DFT results

| formula | symmetry | method | result |
|---|---|---|---|
| WMo2NbTe8 (tungsten molybdenum niobium telluride) | Pm, no. 6 | PBE+D3(BJ) | crystal density 8.502 g/cm^3; avg. NN distance r_NN 2.738 Å; lattice parameter a 6.391 Å; lattice parameter b 3.482 Å; c-axis lattice parameter 13.11 Å; ∠(a, c) of the conventional cell 94.31 deg |
| Hf2ZrTiSe8 | I-42m | GW (G0W0 from PBE) | calculated minimum direct energy gap 1.082 eV |